Calculations on a 5-layer stack of InSe in AbbA BccB AbbA BccB CaaC stacking (stacking written from the bottom layer up, anion sites capitalized) with DFT (LDA) (remark: not checked against measurements) yield a lattice const. (fixed to the 1L value) of 3.951 Å, a dipole potential step (upper vacuum relative to lower vacuum) of -21.9 mV and a vertical 2D polarization (up is positive) of -0.194 pC/m.
With optB86b-vdW, we obtain for 1L CdCl2 sliding on 1L ZrSe2 in parallel orientation from AbC-AbC to AbC-BcA stacking (site letters run upward, cations lowercase and anions uppercase, layers constrained to equal in-plane lattice constants) (remark: not checked against measurements) a lattice parameter of 3.782 Å, a change in the vacuum-to-vacuum electric potential difference, top minus bottom of -41.1 mV and a 2D ferroelectric polarization (half the magnitude of the out-of-plane dipole change per area on switching) of 0.182 pC/m.
With rev-vdW-DF2, we obtain for a bilayer of MoSiGeN4 (N-Ge-N-Mo-N-Si-N from the bottom) on MoSiGeN4 (N-Si-N-Mo-N-Ge-N from the bottom) sliding from AbBcBbA BcCaCcB to AbBcBbA CaAbAaC stacking (sites lettered from the bottom, anions in capitals) (remark: not checked against measurements) a lattice const. (fixed to the 1L value) of 2.955 Å, a change in the vacuum-to-vacuum electric potential difference, top minus bottom of -160.7 mV, a 2D ferroelectric polarization (half the magnitude of the out-of-plane dipole change per area on switching) of 0.712 pC/m, an interlayer shear strength of 468 MPa, a single-layer 2D elastic constant C11 of 487.8 N/m and a single-layer 2D elastic constant C12 of 145.2 N/m.
Calculations on a bilayer of SnSSe (S-Sn-Se from the bottom) on SnSe2 sliding from AbC AcB to AbC BaC stacking (sites lettered from the bottom, anions in capitals, strained to a common lattice) with rev-vdW-DF2 (remark: not checked against measurements) yield a lattice parameter of 3.797 Å, a change in the vacuum-to-vacuum electric potential difference, top minus bottom of -85.3 mV and a 2D ferroelectric polarization (half the magnitude of the out-of-plane dipole change per area on switching) of 0.378 pC/m.